Computed values

Q: What does DFT (r2SCAN) give for the (100) facet of UIrSi₃ (I4mm) (d_slab = 8.2 Å) (remark: doubtful: the cell isn't fully relaxed)?
A: The density of states within about 0.2 eV of the Fermi energy is 0.558 states/eV per atom, the spin polarisation in the vicinity of the Fermi level is 42.44 % and the highest spin moment of any atom is 2.454 μB.

Q: What does SG4 give for Au₇CuAl₂ (I4/mmm)?
A: The density of states within about 0.2 eV of the Fermi energy is 0.305 states/eV per atom.